First-principles data

We ran HSE06 at r²SCAN's lattice on the (Sn$_\text{Si}$–C$_\text{O}$) defect complex in low quartz (SiO$_{2}$) (C1-symmetric defect with net charge -1) and found that its carbon–silicon bond distance in the defect center is 1.779 Å.
We ran r2SCAN meta-GGA on the (C$_\text{i}$–Ge$_\text{Si}$) defect complex in diamond cubic Si (defect charge +1, Cs point symmetry) and found that its minimum C-Si bond distance at the defect in the 64-site cell with one k-point is 1.768 Å and its net integrated spin magnetization is 1 Bohr magnetons.
When the (V$_\text{N}$–C$_\text{N}$) defect complex in β-Si$_{3}$N$_{4}$ (+2 charge state, slightly distorted from Cs to C1 symmetry) is calculated with r2SCAN meta-GGA (remark: the structure may be metastable in r2SCAN), the minimum C-Si bond distance at the defect site is 1.681 Å and the net integrated spin magnetization is 0 Bohr magnetons.
We ran HSE06 at r²SCAN's lattice on C on O's site next to Si on Al's site in alpha-Al2O3 (R-3c) (charge -3, C1 symmetry) and found that its carbon–silicon bond distance in the defect center is 1.705 Å.